beta1-Cu3Al [Fm-3m] by DFT-r2SCAN => mean linear thermal expansion (1000 K) 17.2 ppm/K
Ag3PS4 [P-43n] by DFT-r2SCAN => nearest neighbours (P–S) 2.06 Å, nearest neighbours (Ag–S) 2.62 Å
Bi2OF4 [C2/c, no. 15], p-type transport by r2SCAN with spin–orbit coupling => Seebeck coefficient at 600 K (doping 1e+18 per cm³) 762 μV/K, Seebeck coefficient at 600 K (doping 1e+19 per cm³) 564 μV/K, Seebeck coefficient at 600 K (doping 1e+20 per cm³) 366 μV/K, Seebeck coefficient at 600 K (doping 1e+21 per cm³) 170 μV/K
Ti8ON7 [Fm-3m, no. 225] by DFT-r2SCAN => rms displacement along one axis at 298 K (Ti) 0.056 Å, rms displacement along one axis at 298 K (O) 0.064 Å, rms displacement along one axis at 298 K (N) 0.057 Å
SrYAuSe3 [Cmcm, no. 63] by r2SCAN+rVV10 (remark: has imaginary modes; without LO-TO splitting) => highest zone-center phonon 193 cm-1
β-NiB4O7 by r2SCAN+U and HSE06 => electronic permittivity 3.17, ionic permittivity 3.94, refractive index 1.78, birefringence 0.036, reflectance below the gap 0.079, electronic polarisability 8.96 Å³ per formula unit
ScSiSe3 [R-3, no. 148], p-type transport by HSE06 with spin–orbit coupling => Seebeck coefficient at 300 K (doping 1e+18 per cm³) 686 μV/K, Seebeck coefficient at 300 K (doping 1e+19 per cm³) 488 μV/K, Seebeck coefficient at 300 K (doping 1e+20 per cm³) 292 μV/K, Seebeck coefficient at 300 K (doping 1e+21 per cm³) 118 μV/K
CsTiBr3 [C2/m] by r2SCAN+U+rVV10 => rms displacement along one axis at 0 K (Cs) 0.054 Å, rms displacement along one axis at 0 K (Ti) 0.051 Å, rms displacement along one axis at 0 K (Br) 0.052 Å
In2SnSe5 [P1, no. 1] by r2SCAN and r2SCAN+rVV10 (remark: signs depend on the cell's orientation) => Pockels coefficient (r63) 2.06 pm/V, Pockels coefficient (r42) 1.71 pm/V, Pockels coefficient (r62) -1.45 pm/V, Pockels coefficient (r33) 0.53 pm/V, Pockels coefficient (r21) 0.50 pm/V, Pockels coefficient (r12) 0.02 pm/V
CuTe2Br [P21/c], holes by HSE06 with spin–orbit coupling => Seebeck coefficient at 300 K (doping 1e+18 per cm³) 612 μV/K, Seebeck coefficient at 300 K (doping 1e+19 per cm³) 415 μV/K, Seebeck coefficient at 300 K (doping 1e+20 per cm³) 223 μV/K, Seebeck coefficient at 300 K (doping 1e+21 per cm³) 79 μV/K
SrHgO2 [R-3m], at 600 K by DFT-r2SCAN => lattice thermal conductivity within one 100 nm grain (a) 3.0 W/(m K), lattice thermal conductivity within one 100 nm grain (b) 3.0 W/(m K), lattice thermal conductivity within one 100 nm grain (c) 5.0 W/(m K)
Ca2Pt2Ga [C2/c, no. 15] by PBEsol with spin–orbit coupling => highest phonon energy 30 meV